{"compound": "CF₂C(O)O* → CF₂* + CO₂* on Rh(100)", "method": "harmonic transition-state theory on rev-vdW-DF2", "remark": "this method missed its lab check on barriers", "lg(k_fwd/s⁻¹) at 200 °C": 4.8, "lg(k_fwd/s⁻¹) at 300 °C": 6.3, "lg(k_fwd/s⁻¹) at 400 °C": 7.4, "300 °C reverse rate constant per site at unit coverages, log10(k/s⁻¹)": 2.1}
{"compound": "IrCl(CO)₃(a) → Ir(CO)₃(a) + Cl(a) on the Ir(111) surface with a preadsorbed boron density of 21.3 atoms/nm²", "system": "cell cross-section 1.03 nm^2", "method": "harmonic transition-state theory on RPBE//rev-vdW-DF2", "remark": "the surface itself rearranges; an adsorbed state may be short-lived; the layer rearranges into a higher form than its reference, and a lower one may exist; the search may have missed a lower arrangement of the layer; no saddle, as the path falls straight to the products; may be too fast, as any rise to the separated fragments isn't counted", "lg(k_fwd/s⁻¹) at 200 °C": 13.0, "lg(k_fwd/s⁻¹) at 300 °C": 13.1, "lg(k_fwd/s⁻¹) at 400 °C": 13.1}